Computed values

* hcp Ru [P63/mmc], (10-11) surface, 4.1 Å film: hybrid DFT (HSE06) (remark: doubtful: it includes the strain energy of another functional's geometry) E_surf 3.07 J/m^2
* NiGeO3 [R-3], (0001) surface, 4.5 Å film: DFT-PBEsol E_surf 0.78 J/m^2
* ordered Hf₀.₅Ti₀.₅MoN₂ [C2/m], (0 1 0) surface plane, 7.2 Å film: PET-OMat-S (machine-learned potential) E_surf 1.88 J/m^2
* ZnAgHf [P4/nmm], (1 0 0) surface plane, 7.8 Å film: DFT-PBEsol E_surf 1.72 J/m^2
* Pt2Te [P63/mmc], (0001) surface, 13.0 Å film: rVV10 E_surf 1.98 J/m^2
* NiCoGe [Pmc2₁], (1 0 0) surface plane, 9.4 Å film: PET-OMat-S (machine-learned potential) E_surf 1.77 J/m^2
* Cu₃Ni₄ [I4/mmm], (1 0 0) surface plane, 3.7 Å film: hybrid DFT (HSE06) (remark: doubtful: it includes the strain energy of another functional's geometry) E_surf 1.42 J/m^2
* Zr₅YN₆ [C2/m], (0 1 0) surface plane, 14.6 Å film: DFT (LDA) (remark: doubtful: it includes the strain energy of another functional's geometry) E_surf 3.23 J/m^2
* Sc6In2N [Fm-3m], (111) surface, 15.4 Å film: hybrid DFT (HSE06) (remark: doubtful: it includes the strain energy of another functional's geometry) E_surf 1.21 J/m^2
* CoRuY₂ [Fm3̄m], (1 1 0) surface plane, 14.1 Å film: WC (remark: doubtful: it includes the strain energy of another functional's geometry) E_surf 1.77 J/m^2
* AlZn₂AgSc₄ [R3̄m], (101̄0) surface plane, 6.8 Å film: hybrid DFT (HSE06) (remark: doubtful: it includes the strain energy of another functional's geometry) E_surf 1.52 J/m^2
* SnPtRuSc [I4̄m2], (1 0 0) surface plane, 6.4 Å film: hybrid DFT (HSE06) (remark: doubtful: it includes the strain energy of another functional's geometry) E_surf 1.80 J/m^2